Compound  Symmetry  Case  Theory  Result
Mg3ZnO4  P4/mmm  (111) surface, ending in ZnO over MgO, from the bulk band edges  HSE06  conduction band minimum below the vacuum level 1.2 eV
Ag$_3$NbS$_4$  No. 215  hydrogen interstitial  DD-RSH-CAM  charge-state transition level (0/1+) referenced to the VBM 1.57 eV; charge-state transition level (0/1+) under the CBM 1.83 eV; charge-state transition level (1-/0) referenced to the VBM 2.65 eV; charge-state transition level (1-/0) under the CBM 0.74 eV
C$_{12}$H$_{18}$Cu$_4$I$_4$N$_4$  No. 2  -  r2SCAN+rVV10  convex hull distance ΔE$_{hull}$ 170 meV per atom; cohesive energy (E$_{coh}$) 4.32 eV per atom; ρ 3.33 g cm⁻³; E$_{form}$ (SOC) -0.128 eV per atom
Y2ZnS4  Pnma  N on S's site, site 4c at 0.41 0.25 0.27  r2SCAN with HSE06 band edges  luminescence band width at 300 K for capture of an electron by the defect with charge 0 0.44 eV